Computed values

Calculations on FC6H4NH2 adsorbed on amorphous HfO2 surface bearing 6.7 OH groups per nm² (1.19 nm² surface unit cell) with rev-vdW-DF2//r2SCAN+rVV10 (remark: not checked against measurements; one patch of a glass that a learned potential made) yield an E_ads of the molecule (negative = bound) of -1.19 eV. With r2SCAN+rVV10 on rev-vdW-DF2 geometries, we obtain for an ordered monolayer of the alcohol C18H38O (R-OH → RO* + H*, R = octadecyl, H* on a surface anion) on bare anatase TiO2(101) (5.17 molecules per nm², 2 per cell) (remark: not checked against measurements; protons moved, so the layer isn't quite the equation's product) a reaction energy per molecule relative to the uncoated surface and gas-phase molecules (negative = favorable) of -2.57 eV. Calculations on the reaction SiH4(g) → SiH3* + H* (dissociative adsorption) at the two atoms of one dimer (bare Si and bare Si) on clean Si(001)-(2×1) with one Ga substituted at the closest like top-layer site that is not bonded to the reaction site (surface cell area 2.36 nm²) with r2SCAN+rVV10 (remark: not checked against measurements) yield a ΔE_ads before reaction (negative if bound) of -0.44 eV and an E_rxn (product vs. separated reactants) of -2.28 eV. With optB88-vdW//rev-vdW-DF2, we obtain for an adlayer of Me-amd on Co/Si-terminated CoSi(100) (1.17 nm² cell, Me-amd: N,N'-dimethylacetamidinate) (remark: not checked against measurements) a ΔEf per adsorbate at θ = 0.9 nm⁻² (ref. CH4(g), NH3(g), H2(g)) of 2.27 eV, a ΔEf per adsorbate at θ = 1.7 nm⁻² (ref. CH4(g), NH3(g), H2(g)) of 2.27 eV, a ΔEf per adsorbate at θ = 2.6 nm⁻² (ref. CH4(g), NH3(g), H2(g)) of 2.27 eV and a ΔEf per adsorbate at θ = 3.4 nm⁻² (ref. CH4(g), NH3(g), H2(g)) of 2.62 eV. With PBE0-D3(BJ), we obtain for the gas-phase reaction BH3 + H2S → BH2(SH) + H2 (remark: not checked against measurements; the barrier from the reactants' complex may be much higher) a ΔH‡ (298 K), one step, relative to separated reactants of -14.4 kJ/mol and an activation entropy at 298 K and 1 bar for a single step, relative to separated reactants of -132 J/(mol K). With r2SCAN-D4//ωB97X-D3(BJ), we obtain for gaseous SF6 (name: sulfur hexafluoride) (remark: this method's mean absolute error is over its lab check's limit) an adiabatic electron affinity of 1.74 eV. With RPBE//rev-vdW-DF2, we obtain for the reaction SiN* → N* + Si* on Rh(111) (remark: not checked against measurements) a reaction energy with each species adsorbed separately of -0.48 eV. With HSE, we obtain for the Mg_Si–N_O complex in low quartz (silicon dioxide) (charge +2, spin 1/2, about C1 symmetry, nucleus: O with 1 N at 1.47 Å, 1 Si at 1.70 Å and 1 Mg at 2.00 Å, 1.47 Å from the atom with the most spin) a net p-electron spin within the atom's projector augmented-wave sphere of 0.033 electrons. With harmonic transition-state theory on RPBE//rev-vdW-DF2, we obtain for the surface reaction between RuOF4* and AlH3* giving AlH3F* and RuOF3* on ruthenium (0001) a log10 k_fwd (s⁻¹ per site, unit coverages) at 200 °C of 8.9, a log10 k_fwd (s⁻¹ per site, unit coverages) at 300 °C of 9.5, a log10 k_fwd (s⁻¹ per site, unit coverages) at 400 °C of 9.8 and a log10(k_rev/s⁻¹) at 300 °C, per site at unit coverages of -13.6. With LAK on r2SCAN geometries, we obtain for an O atom (neighbours Zn at 1.90 Å (which has 4 O), Zn at 2.05 Å (5 O), In at 2.11 Å (5 O); 2.38 Å from the defect) at interstitial H (charge 0; as H on metal; nearest metals Zn at 1.8 Å, Zn at 1.8 Å, Ga at 3.1 Å, In at 3.1 Å and Zn at 3.2 Å) in amorphous In-Ga-Zn oxide (In:Ga:Zn = 1:1:4) (remark: a learned potential made the glass; the structure isn't a minimum in HSE06; this form is never the stable one in HSE06) a Fermi contact coupling A_iso of ¹⁷O of -46.0 MHz, a ¹⁷O hyperfine tensor eigenvalue closest to zero of -16.0 MHz, a principal value of A(¹⁷O) with the second-largest magnitude of -17.0 MHz and a ¹⁷O hyperfine coupling Azz (largest-magnitude principal value) of -103 MHz. With r2SCAN on HSE06 geometries, we obtain for Al_La in A-lanthanum(III) oxide (charge +1, spin 1/2, about Cs symmetry, nucleus: Al with 4 O at 1.80 to 1.81 Å, part of the defect, 3.39 Å from the atom with the most spin) a ²⁷Al CQ of 7.73 MHz and a ∫(ρ↑ − ρ↓) dV over the atom's Voronoi cell of -0.003 electrons. Calculations on the reaction N-H* + SiMe3(NMe2) → N-SiMe3* + HNMe2 (SiMe3(NMe2) = (dimethylamino)trimethylsilane) on AlN(0001) with three NH2 and one NH3 per four surface Al atoms (1.00 nm² surface unit cell) with optB88-vdW//r2SCAN+rVV10 (remark: not checked against measurements; the polar slab has an unscreened field) yield a reaction energy from the separated reactants to the adsorbed products of 0.04 eV, a net reaction energy with reactants and products at infinite separation of 0.61 eV and a gaseous product desorption energy of 0.56 eV. Calculations on the reaction SiO* → O* + Si* on Mo/Si-terminated tetragonal MoSi2(110) with r2SCAN+rVV10//rev-vdW-DF2 (remark: the same calculation in rev-vdW-DF2 missed its lab check) yield an activation energy from the adsorbed reactant of 0.28 eV and a transition-state energy referenced to the vapour-phase reactant of -2.40 eV. With harmonic transition-state theory on optB88-vdW//rev-vdW-DF2, we obtain for cyclo[CH2CH2CH2CH2CH2CH]_ads → cyclo[CH2CH2CH2CH2CHCH]_ads + H_ads at the molybdenum (111) surface (remark: the same calculation in rev-vdW-DF2 missed its lab check on barriers) a decadic logarithm of the forward rate coefficient in s⁻¹ at 200 °C of 9.9, a decadic logarithm of the forward rate coefficient in s⁻¹ at 300 °C of 10.5, a decadic logarithm of the forward rate coefficient in s⁻¹ at 400 °C of 10.9 and a log10(k_rev/s⁻¹) at 300 °C, per site at unit coverages of 6.4. Calculations on the 4-cation-layer rutile (P42/mnm) GeO2(110) slab in vacuum (2×1 surface unit cell, area 36 Å², H2O adsorbed on both sides, 2 on each) with r2SCAN+rVV10 (remark: not checked against measurements) yield an excess energy over bulk rutile (space group P42/mnm) and isolated H2O at 0 K of -12.8 meV per cation. With r²SCAN, we obtain for C on O's site next to interstitial H in HfZrO4 (Pc) (polar orthorhombic phase, Hf and Zr in alternate (001) planes, charge -3, on the O site with 2 Hf at 2.13 to 2.25 Å and 2 Zr at 2.13 to 2.26 Å) (remark: such values missed their lab check) an initial-state O 1s ΔBE referenced to the defect-free host (1 atom, distance to defect center 2.1 Å, algebraic minimum over 2 nonequivalent sites at that distance) of -0.63 eV, an initial-state O 1s core-level binding energy shift relative to the pristine crystal for an atom 2.1 Å from the defect center (higher value of 2 inequivalent site types at that distance) of -0.42 eV, an initial-state chemical shift of the oxygen 1s binding energy for one atom 2.4 Å from the centre of the defect, referenced to the perfect lattice of -0.53 eV, an initial-state chemical shift of the oxygen 1s binding energy for one atom 2.9 Å from the centre of the defect, referenced to the perfect lattice of -0.35 eV, an initial-state chemical shift of the oxygen 1s binding energy for one atom 3.0 Å from the centre of the defect, referenced to the perfect lattice of -0.32 eV and an initial-state chemical shift of the oxygen 1s binding energy for one atom 3.5 Å from the centre of the defect, referenced to the perfect lattice of -0.58 eV. With LAK on r2SCAN geometries, we obtain for a hydroxyl's O at interstitial H (charge -1; with two electrons trapped on metals) in gallium zinc oxide (amorphous, 1 Ga per 5 Zn) (remark: such values missed their lab check; a learned potential made the glass; some sites may ionize in a larger cell; most sites include a lasting rearrangement of the glass; most sites are probably less stable than at charge +1) an average magnitude of C_Q = e²qQ/h for ¹⁷O across 8 sites of 5.52 MHz, a ¹⁷O C_Q magnitude (min of 8 sites) of 4.63 MHz, an unsigned ¹⁷O QCC (C_Q), max. over 8 sites of 7.03 MHz and a variability (1 SD) in the magnitude of the ¹⁷O QCC (C_Q) across 8 sites of 0.75 MHz. Calculations on the reaction C6H5S* + H* → PhSH at a full inhibitor layer of benzenethiol (bound by PhSH + NH2* → C6H5S* + NH3; 3.4 per nm²) on amorphous Si3N4 with surface densities of 4.3 NH2 and 4.3 NH per nm² (1.16 nm² surface unit cell) with transition-state theory on r2SCAN+rVV10 (remark: this method missed its lab check on layers' densities and losses; from a constrained structure, not a true saddle; its edge-sharing tetrahedra may be unusually reactive; one patch of a glass that a learned potential made; the slab has a lower form; with estimated vibrations) yield an Arrhenius activation energy of the forward reaction at 250 °C of 2.94 eV, a log10 A_fwd (pre-exponential in s⁻¹, T = 250 °C) of 13.5, a log10 k_fwd (k_fwd in s⁻¹) at 250 °C of -14.9 and a log10 of the reverse rate constant in s⁻¹ at 250 °C of 11.6. Calculations on the reaction [Au(H2O)2]⁺ + C2H8N2 ⇌ [Au(C2H9N2)(OH)]⁺ + H2O in aqueous solution (ligand, in any protonation state: ethylenediamine) with LC-ωPBE-D3(BJ)/SMD//B3LYP-D4 with no outer waters (remark: the same calculation in ωB97M-V/SMD missed its lab check; the method's mean absolute error on like measurements is 8.8 log units) yield a log10 K_assoc at T = 25 °C of 18.3. Calculations on an O atom (in Cl2HMoO; bonded to Mo) of reacted MoO2Cl2 (split into Cl2HMoO (with H from the slab, on Ge) and O (on Si)) on hydrogen-passivated Si0.5Ge0.5(100)-2×1 surface (one H on each dimer atom) (θ = 0.82 nm⁻²) with r2SCAN on r2SCAN+rVV10 geometries (remark: one random arrangement of the alloy; other products may be lower; less sure, as electrons probably drifted into a level that the hole pulls down) yield a Bader charge of O with the core hole (hole charge included) of -0.51 e and an adsorbate's uptake of Bader electrons in response to core ionisation (overstates the charge transfer) of 0.59. Calculations on the gas-phase ion-pair process e⁻ + MgI(NH2) → MgI⁺ + NH2⁻ + e⁻ with r2SCAN-D4//ωB97X-D3(BJ) (remark: not checked against measurements) yield a thermochemical threshold at 0 K of 10.28 eV. Calculations on (Zn, Ta)-codoped w-AlN with Zn on 33.3% and Ta on 16.7% of cation sites (zero pressure, single Al24Zn16Ta8N48 SQS realization, uniform (no nucleation or domain walls) switching through the layered hexagonal structure) with r2SCAN+rVV10 yield an average volume per cation in the transition-state structure of 21.75 Å3, a c/a ratio at the transition state of 1.303 and a theoretical band gap (at the transition state) of 1.50 eV. Calculations on the reaction Hf(OtBu)4 → C16H35HfO4* + H* (by C-H scission; Hf(OtBu)4 = tetrakis(tert-butoxo)hafnium) on Pt (111), bare (at a gas pressure of 10 Pa, in a 1.67 nm² simulation cell) with transition-state theory on rev-vdW-DF2//r2SCAN+rVV10 (remark: this method missed its lab check on sticking probabilities; assumes that the H is carried off; its electronic state is in doubt) yield a log10 of the net rate per site in s⁻¹ at 150 °C, ignoring competing reactions of 4.1, a log10 of the net rate per site in s⁻¹ at 250 °C, ignoring competing reactions of 4.0, a log10 of the net rate per site in s⁻¹ at 350 °C, ignoring competing reactions of 4.0 and a log10 of the net rate per site in s⁻¹ at 450 °C, ignoring competing reactions of 3.7. Calculations on defect complex V_O + 2 H near the heterointerface of an amorphous HfO2 film on amorphous InGaZnO4 (in the amorphous InGaZnO4, 0.8 Å away from interface 1) with HISS (remark: one site in one model; a nearby site is lower; a lower state of another sort isn't counted; includes a wider rearrangement of the stack; a lower structure may be missing; the passivant doesn't stay bonded at the defect; not checked against measurements) yield a passivation reaction energy at the midgap Fermi level of amorphous InGaZnO4, chemical potential set by H2 molecules (negative if exothermic) of -3.78 eV. With DFT-LDA, we obtain for a 3-layer stack of WSi2N4 in AbBcBbA BcCaCcB CaAbAaC stacking (sites lettered from the bottom, anions in capitals) (remark: not checked against measurements; the LDA lacks long-range dispersion) an interlayer binding energy per van der Waals gap of 9.75 meV Å⁻². With HSE06 ΔSCF on r2SCAN+rVV10 geometries, we obtain for a C atom (bonded to H and 2 C) of intact adsorbed acetylacetone (enol) on clean (100) surface of MgO (θ = 0.71 nm⁻²) (remark: at best metastable, as a reacted form is lower; less sure, as electrons probably drifted into a level that the hole pulls down) a C 1s BE (vs. E_vac of the adsorbate-free surface, one-point calibration to experiment) of 290.04 eV. With ωB97M-V//ωB97X-D3(BJ), we obtain for the gas-phase dissociative electron attachment e⁻ + Ir(allyl) → Ir⁻ + allyl (remark: not checked against measurements; includes a large, rough spin-orbit shift) a thermochemical threshold at 0 K of 1.52 eV. Calculations on a Zn atom (bonded to 5 O at 1.96 to 2.40 Å) in amorphous InGaZnO4 (cooled at 3 K/ps) (defect-free, quenched sample 2) with r²SCAN (remark: such values missed their lab check; a learned potential made the glass) yield a ⁶⁷Zn NQCC (C_Q) of -27.1 MHz and an asymmetry parameter of the nuclear quadrupole interaction of 0.58. With rev-vdW-DF2, we obtain for free-standing ML GaS containing one (OH)_S center (remark: not checked against measurements) a formation energy when neutral (from O2 gas, H2 gas and α-S) of -0.36 eV. Calculations on polar orthorhombic (Pca21) HfO2 with Zr on 75% of the cation sites (stress-free, one quasi-random Zr24Hf8O64 cell) with r2SCAN+rVV10 yield an effective number of nearest neighbors of Zr of 6.8, an average first-shell bond length of Zr of 2.146 angstrom, an effective number of nearest neighbors of Hf of 6.8, an average first-shell bond length of Hf of 2.134 angstrom, an effective number of nearest neighbors of O of 3.4 and an average first-shell bond length of O of 2.142 angstrom. Calculations on gaseous Mg(NMe2)2⁺ (doublet, cation of: bis(dimethylamido)magnesium) with ωB97X-D3(BJ) yield a Hirshfeld partial charge on magnesium of 0.83 e, a lowest Hirshfeld charge on a single dimethylamido ligand of -0.25 e, a highest Hirshfeld charge on an NMe2 ligand of 0.41 e, an integrated spin density on the Mg atom (Hirshfeld partitioning) of 0.03, a lowest Hirshfeld spin population (Nα − Nβ) of one dimethylamido ligand of 0.00 and a highest dimethylamido-group spin population (Hirshfeld) of 0.97. Calculations on Sb on Ga's site at the extrinsic stacking fault on (111) in GaAs (F-43m) (charge 0) with HSE06 on r2SCAN geometries (VASP) (remark: not checked against measurements) yield a ΔE_seg (site adjacent to the fault plane, nearest position, negative = segregation favored) of -0.172 eV and an E_seg at the most stable site near the fault, negative for binding of -0.174 eV.